First-principles data

We ran r2SCAN+rVV10 on rescaled PBEsol geometries on adsorbed atomic H on the (111) surface of cubic Cu (Fm-3m) (unreconstructed stepped (332) surface, 11.7 Å wide terraces, close-packed B steps with triangular microfacets, one H at the terrace center every 7.6 Å parallel to the step, each bound to 2 terrace Cu) (remark: not checked against measurements; sensitive to the k-mesh) and found that its ΔE vs. lowest-energy terrace site is 0.14 eV.
When adsorbed atomic N on the (0001) surface of hexagonal Ru (P6$_{3}$/mmc) (unreconstructed vicinal (01-19) surface with alternating A and B steps, mean terrace width 10.5 Å, N in an hcp site at the close-packed B step (triangular microfacet), bound to 2 terrace and 1 step-foot Ru atoms, one N per 8.1 Å of step length) is calculated with PBEsol (remark: not checked against measurements), the ΔE vs. lowest-energy terrace site is 0.48 eV.
We ran RPBE on rescaled PBEsol geometries on adsorbed atomic Cl on the (111) surface of cubic Ag (Fm-3m) (unreconstructed vicinal (332), close-packed B-type steps (triangular microfacet), terrace width 13.2 Å, one Cl per 8.6 Å of step length, Cl in an fcc site at the step, bound to 2 step-edge and 1 terrace Ag) (remark: not checked against measurements) and found that its ΔE vs. lowest-energy terrace site is -0.17 eV.